Calculations on an In atom (with a share of the trapped electrons; neighbours O at 2.14, 2.20, 2.25, 2.26 and 2.27 Å; nearest metal Ga at 2.81 Å; 2.0 Å from the defect) at an O vacancy holding one H (charge -1; as H on metal; the missing O was bonded to 1 In, 2 Ga and 1 Zn; nearest metals Ga at 1.8 Å, In at 2.0 Å, In at 2.2 Å, Zn at 2.5 Å and In at 3.2 Å) in amorphous mixed oxide of indium, gallium and zinc in the atomic proportions 1:2:1 with HSE06 ΔSCF on r2SCAN geometries (remark: not checked against measurements; a learned potential made the glass; the structure isn't a minimum in HSE06; metals trap two of the electrons, and in HSE06 such forms are almost never as stable as charge +1; without the cell's charged background, about 0.2 eV higher per unit of positive charge) yield an In 3d core-level binding energy shift relative to the In average in the defect-free film of -0.57 eV.
Calculations on the removal of one surface atom as Ir(g) on H adsorbed on clean Ir(100), coverage 10.2 nm⁻² (1.18 nm² surface cell) with r2SCAN+rVV10 (remark: not checked against measurements; an upper bound) yield an E_removal (easiest site found, any ligands from the surface) of 8.25 eV.